Simulation summary

1. 4H-SiC (P63mc), interstitial H, in the lowest form on its migration path: GGA-PBEsol (remark: a rival form or path lies close; not checked against measurements) relaxation volume (charge state -1, electron reservoir at the VBM) 2.5 Å3, relaxation volume (charge state -1, electron reservoir at the CBM) 2.3 Å3
2. cubic BAs (F-43m), vacancy of B next to interstitial H, in its lowest form at each charge: r²SCAN (remark: not checked against measurements) relaxation volume (charge state -1, electron reservoir at the VBM) 1.2 Å3, relaxation volume (charge state -1, electron reservoir at the CBM) 2.3 Å3, biaxial strain coefficient of the defect formation energy ((001) plane, tensile positive), lowest value over all orientations, charge state -1, Fermi energy at the valence-band edge -46 meV/%, largest (most positive) strain derivative of the formation energy among defect orientations, (001) biaxial tension, charge state -1, Fermi level at the valence band maximum 45 meV/%, strain derivative of the defect formation energy for uniaxial stress along [110] (tensile strain positive), charge state -1, EF at the VBM, minimum over defect orientations -23 meV/%, max. dE_f/dε over orientations (uniaxial stress ∥ [110], tensile ε > 0, q = -1, EF = E_VBM) 46 meV/%
3. θ-Al2O3 (C2/m), F on O's site next to a vacancy of O, in the lowest form on its migration path: GGA-PBEsol (remark: not checked against measurements) relaxation volume (charge state +1, electron reservoir at the VBM) -0.8 Å3, relaxation volume (charge state +1, electron reservoir at the CBM) 6.4 Å3
4. zinc-blende SiGe, Hf(Si), alloy with ordered site occupancies, energetically preferred defect structure taken separately for each charge: HSE (remark: not checked against measurements) V_rel (q = 0) 15.7 Å3, dE_f/dε for biaxial strain in the (001) plane, tension positive, q = 0 -108 meV/%, ∂E_form/∂ε for [110] uniaxial loading with free lateral relaxation, tensile strain positive, charge 0 -52 meV/%
5. monoclinic HfO2 (P2_1/c), (F(O)–Si(Hf)) defect complex, ground-state configuration in each charge state: r²SCAN (remark: not checked against measurements) relaxation volume (charge state +1, electron reservoir at the VBM) -2.7 Å3, relaxation volume (charge state +1, electron reservoir at the CBM) -1.9 Å3, rate of change of the formation energy with equibiaxial tensile strain in (001), charge +1, Fermi level at the top of the valence band 187 meV/%, strain derivative of the defect formation energy under uniaxial tension along [100], charge state +1, Fermi level at the VBM 63 meV/%
6. wurtzite AlN (P6_3mc), (Zn(Al)–H(i)) defect complex, ground-state configuration in each charge state: DD-r²SCAN (remark: the pair may not be bound; not checked against measurements) relaxation volume (charge state -2, electron reservoir at the VBM) 8.5 Å3, relaxation volume (charge state -2, electron reservoir at the CBM) -5.6 Å3, rate of change of the formation energy with equibiaxial tensile strain in (001), charge -2, Fermi level at the top of the valence band -331 meV/%, strain derivative of the defect formation energy for uniaxial stress along [100] (tensile strain positive), charge state -2, EF at the VBM, minimum over defect orientations -120 meV/%, max. dE_f/dε over orientations (uniaxial stress ∥ [100], tensile ε > 0, q = -2, EF = E_VBM) -117 meV/%
7. BN (F-43m), C on N's site next to O on N's site, in its lowest form at each charge: r²SCAN (remark: not checked against measurements) V_rel (q = 0) 2.3 Å3, lower bound over defect orientations of the formation energy change per unit tensile biaxial strain in the (001) plane, defect charge 0 -91 meV/%, upper bound over defect orientations of the formation energy change per unit tensile biaxial strain in the (001) plane, defect charge 0 -84 meV/%, dE_f/dε for uniaxial stress ∥ [110] (ε > 0 in tension, q = 0, min. over orientations) -52 meV/%, strain sensitivity of the defect formation energy under [110] uniaxial tensile stress, signed maximum over orientations (q = 0) -36 meV/%
8. alpha-quartz SiO2 (P3221), B on Si's site next to a vacancy of O, in its lowest form at each charge: DD-r²SCAN (remark: not checked against measurements) relaxation volume (charge state +1, electron reservoir at the VBM) -9.6 Å3, relaxation volume (charge state +1, electron reservoir at the CBM) 11.1 Å3, rate of change of the formation energy with equibiaxial tensile strain in (001), charge +1, Fermi level at the top of the valence band 30 meV/%, strain derivative of the defect formation energy for uniaxial stress along [100] (tensile strain positive), charge state +1, EF at the VBM, minimum over defect orientations -32 meV/%, max. dE_f/dε over orientations (uniaxial stress ∥ [100], tensile ε > 0, q = +1, EF = E_VBM) 77 meV/%
9. MgO (Fm-3m), B on Mg's site next to a vacancy of Mg, in its lowest form at each charge: r²SCAN (remark: not checked against measurements) relaxation volume (charge state +1, electron reservoir at the VBM) 5.1 Å3, relaxation volume (charge state +1, electron reservoir at the CBM) 14.9 Å3, biaxial strain coefficient of the defect formation energy ((001) plane, tensile positive), lowest value over all orientations, charge state +1, Fermi energy at the valence-band edge -109 meV/%, largest (most positive) strain derivative of the formation energy among defect orientations, (001) biaxial tension, charge state +1, Fermi level at the valence band maximum -25 meV/%, strain derivative of the defect formation energy for uniaxial stress along [110] (tensile strain positive), charge state +1, EF at the VBM, minimum over defect orientations -86 meV/%, max. dE_f/dε over orientations (uniaxial stress ∥ [110], tensile ε > 0, q = +1, EF = E_VBM) 17 meV/%
10. diamond cubic Si (Fd-3m), interstitial Rh, in its lowest form at each charge: DD-r²SCAN relaxation volume (charge state +1, electron reservoir at the VBM) 4.7 Å3, relaxation volume (charge state +1, electron reservoir at the CBM) 2.0 Å3, rate of change of the formation energy with equibiaxial tensile strain in (001), charge +1, Fermi level at the top of the valence band -37 meV/%, strain derivative of the defect formation energy under uniaxial tension along [110], charge state +1, Fermi level at the VBM -17 meV/%
11. fluorite-type NiSi2, (Ge(Si)–V(Si)) defect complex, in the lowest-energy configuration along its migration path: r²SCAN (remark: not checked against measurements) relaxation volume ΔV_rel -7.9 Å3
12. m-ZrO2, (Al(Zr)–F(O)) defect complex, ground-state configuration in each charge state: HSE (remark: not checked against measurements) V_rel (q = 0) -3.1 Å3, dE_f/dε for biaxial strain in the (001) plane, tension positive, q = 0 135 meV/%, ∂E_form/∂ε for [100] uniaxial loading with free lateral relaxation, tensile strain positive, charge 0 20 meV/%
13. β-NiAl, Co(Al): r²SCAN (remark: not checked against measurements) relaxation volume ΔV_rel -1.2 Å3, site-projected magnetic moment at the solute, μ_solute 1.9 μB, change in total magnetic moment due to the defect 2.5 μB, rate of change of formation energy with (001) in-plane biaxial tensile strain 9 meV/%, dE_f/dε (uniaxial stress ∥ [100], tensile ε > 0) 3 meV/%
14. Al (Fm-3m), (Ru(Al)–V(Al)) defect complex, in the lowest-energy configuration along its migration path: GGA-PBEsol (remark: a rival form or path lies close; this method missed its lab check) relaxation volume ΔV_rel -15.3 Å3
15. cubic Y2O3, V(O), ground-state configuration in each charge state: HSE (remark: not checked against measurements) V_rel (q = 0) 1.4 Å3, lower bound over defect orientations of the formation energy change per unit tensile biaxial strain in the (001) plane, defect charge 0 -22 meV/%, upper bound over defect orientations of the formation energy change per unit tensile biaxial strain in the (001) plane, defect charge 0 -7 meV/%, dE_f/dε for uniaxial stress ∥ [110] (ε > 0 in tension, q = 0, min. over orientations) -14 meV/%, strain sensitivity of the defect formation energy under [110] uniaxial tensile stress, signed maximum over orientations (q = 0) 3 meV/%
16. C54 TiSi2, He(i), in the lowest-energy configuration along its migration path: r²SCAN (remark: a rival form or path lies close; not checked against measurements) relaxation volume ΔV_rel 11.3 Å3